Computed values

crystal & symmetry & method & volume [Å³/atom] \\
\hline
Zn2(PO4)F & C2/c & DFT (r2SCAN) & 11.0 \\
Rh2InSi & Pmmn & DFT (r2SCAN) & 16.4 \\